Calculated properties

OH-terminated α-cristobalite SiO₂(101) with 4.9 single Si-OH groups per nm², band of the O-H stretch of weakly hydrogen-bonded OH bonded to Si (the higher in wavenumber of 2 such; 2 modes per cell) at the reacting site before the step O-H* + Si(nPr)(OMe)3 → O-Si(OMe)3* + C3H8, 1.6 nm² supercell | PBEsol (remark: such values missed their lab check in r2SCAN+rVV10) | ω_harm (intensity-weighted mean): 3589 cm-1